DFT results

formula & space group & theory & Fröhlich-model mass m* of valence-band holes [m_0] & me* (Fröhlich model) [m_0] \\
\hline
zircon-type hafnium silicate & - & r2SCAN meta-GGA & 2.8 & 3.6 \\
GaAl4Sb5 & Imm2 & r2SCAN meta-GGA & 0.39 & 0.19 \\
Sr2ZrO4 & No. 55 & r2SCAN meta-GGA & 2.9 & 0.80 \\
HgCd7Te8 & No. 216 & r2SCAN meta-GGA & 0.51 & 0.076 \\
lithium niobite & No. 160 & r2SCAN meta-GGA & 0.72 & 2.8 \\
calcite-type aluminum orthoborate & - & r2SCAN meta-GGA & 1.9 & 1.0 \\
Cu2BeSiS4 & I-42m & r2SCAN meta-GGA & 0.86 & 0.62 \\
CdZn3Te4 & P-43m & r2SCAN meta-GGA & 0.54 & 0.11 \\
zirconium titanate & No. 13 & r2SCAN meta-GGA & 2.4 & 3.0 \\
GaAl7N8 & No. 8 & r2SCAN meta-GGA & 1.5 & 0.31 \\
strontium trisulfide & No. 113 & r2SCAN meta-GGA & 3.3 & 0.85 \\
InAl3As4 & P-43m & r2SCAN meta-GGA & 0.68 & 0.61 \\